First-principles data

LiSrBS3 (Pnma), electrons; r²SCAN + SOC; maximum power factor divided by relaxation time at 300 K: 4.7 ×10¹⁰ W/(m K² s); maximum power factor divided by relaxation time at 600 K: 14 ×10¹⁰ W/(m K² s); maximum power factor divided by relaxation time at 900 K: 21 ×10¹⁰ W/(m K² s)
SnAg<sub>2</sub>BaSe<sub>3</sub>S (P1), conduction-band electrons; HSE06 + SOC; maximum power factor divided by relaxation time at 300 K: 4.5 ×10¹⁰ W/(m K² s); maximum power factor divided by relaxation time at 600 K: 13 ×10¹⁰ W/(m K² s); maximum power factor divided by relaxation time at 900 K: 16 ×10¹⁰ W/(m K² s)
BeSnAsP (Cc), electrons; HSE06 + SOC; peak thermoelectric power factor per relaxation time at 300 K for a thermopower magnitude of 100 μV/K or more: 7.8 ×10¹⁰ W/(m K² s); peak thermoelectric power factor per relaxation time at 600 K for a thermopower magnitude of 100 μV/K or more: 26 ×10¹⁰ W/(m K² s)
MgBa<sub>2</sub>F<sub>6</sub> (I4/mmm), hole carriers; r²SCAN + SOC (remark: The holes are so heavy that they may hop rather than move in bands, which the calculation assumes); maximum power factor divided by relaxation time at 300 K: 25 ×10¹⁰ W/(m K² s); maximum power factor divided by relaxation time at 600 K: 34 ×10¹⁰ W/(m K² s); maximum power factor divided by relaxation time at 900 K: 35 ×10¹⁰ W/(m K² s)
silicon diselenide (I4/mcm), conduction-band electrons; HSE06 + SOC; maximum power factor divided by relaxation time at 300 K: 15 ×10¹⁰ W/(m K² s); maximum power factor divided by relaxation time at 600 K: 39 ×10¹⁰ W/(m K² s); maximum power factor divided by relaxation time at 900 K: 61 ×10¹⁰ W/(m K² s)
calcium oxalate (Pmna), conduction-band electrons; r²SCAN + SOC; maximum power factor divided by relaxation time at 300 K: 11 ×10¹⁰ W/(m K² s); maximum power factor divided by relaxation time at 600 K: 13 ×10¹⁰ W/(m K² s); maximum power factor divided by relaxation time at 900 K: 12 ×10¹⁰ W/(m K² s)
HgCu<sub>2</sub>SiSe<sub>2</sub>S<sub>2</sub> (C2), hole carriers; HSE06 + SOC; peak thermoelectric power factor per relaxation time at 300 K for a thermopower magnitude of 100 μV/K or more: 9.5 ×10¹⁰ W/(m K² s)
AgIn2AsTe2 (I-4m2, No. 119), free carriers (electrons); r²SCAN + SOC (remark: The undoped crystal's own electrons and holes change the coefficient by 10 μV/K or more up to 10¹⁸ per cm³ at 600 K and up to 10¹⁹ at 900 K, and the second set's often at heavier doping and lower temperature too. Those values hang on the gap, and on giving electrons and holes the same relaxation time. r2SCAN usually makes a gap too narrow. HSE06 gives these bands a gap of 0.34 eV); maximum power factor divided by relaxation time at 300 K: 0.52 ×10¹⁰ W/(m K² s); maximum power factor divided by relaxation time at 600 K: 2.7 ×10¹⁰ W/(m K² s); maximum power factor divided by relaxation time at 900 K: 10 ×10¹⁰ W/(m K² s)
Se<sub>2</sub>S (C2), hole carriers; HSE06 + SOC; maximum power factor divided by relaxation time at 300 K: 24 ×10¹⁰ W/(m K² s); maximum power factor divided by relaxation time at 600 K: 51 ×10¹⁰ W/(m K² s); maximum power factor divided by relaxation time at 900 K: 73 ×10¹⁰ W/(m K² s)
ZnGa2Te3S (P1), holes; HSE06 + SOC; peak thermoelectric power factor per relaxation time at 300 K for a thermopower magnitude of 100 μV/K or more: 4.5 ×10¹⁰ W/(m K² s); peak thermoelectric power factor per relaxation time at 600 K for a thermopower magnitude of 100 μV/K or more: 29 ×10¹⁰ W/(m K² s)
LaAs<sub>2</sub>P<sub>3</sub> (P2<sub>1</sub>/m), hole carriers; r²SCAN + SOC (remark: The undoped crystal's own electrons and holes change the coefficient by 10 μV/K or more up to 10²⁰ per cm³ at 300 K, up to 10²⁰ at 600 K and up to 10²⁰ at 900 K, and the second set's often at heavier doping and lower temperature too. Those values, of which some even have their sign reversed, hang on the overlap, and on giving electrons and holes the same relaxation time. r2SCAN can close a real gap. HSE06 gives these bands a gap of 0.09 eV); maximum power factor divided by relaxation time at 300 K: 7.2 ×10¹⁰ W/(m K² s); maximum power factor divided by relaxation time at 600 K: 15 ×10¹⁰ W/(m K² s); maximum power factor divided by relaxation time at 900 K: 21 ×10¹⁰ W/(m K² s)
cubic antiperovskite SnSr<sub>3</sub>O, conduction-band electrons; HSE06 + SOC; maximum power factor divided by relaxation time at 300 K: 3.0 ×10¹⁰ W/(m K² s); maximum power factor divided by relaxation time at 600 K: 9.7 ×10¹⁰ W/(m K² s); maximum power factor divided by relaxation time at 900 K: 18 ×10¹⁰ W/(m K² s)